First-principles data

1. SiC (100) (space group C2/m, #12), 14.9 Å thick: r2SCAN+D3(BJ) valence band maximum below the vacuum level 4.23 eV [experiment: SiC (phase not stated): ionisation energy = 6.5 eV (approximate value)]
2. GeSiO4 (space group P21), (001) surface, 7.0 Å film: HSE06@PBE valence band maximum below the vacuum level 9.50 eV